Calculated properties

Task: estimate the r²SCAN+rVV10 shifted to the HSE06 gap result for ZnBeTe2 in Pna21.
Answer: onset of direct absorption at 1 per μm 3.42 eV, theoretical onset above band gap 0.66 eV, onset of direct absorption at 10 per μm 3.86 eV, direct absorption at 589 nm 0.00 per μm and efficiency of an ideal solar cell 0.5 μm thick by direct absorption 1.5 %

Task: estimate the r²SCAN+U+rVV10 shifted to the HSE06 gap result for Rb₂CrBr₂Cl₂ in Cmce.
Answer: onset of direct absorption at 1 per μm 2.86 eV, theoretical onset above band gap 0.00 eV, onset of direct absorption at 10 per μm 2.89 eV, direct absorption at 589 nm 0.00 per μm and efficiency of an ideal solar cell 0.5 μm thick by direct absorption 6.1 %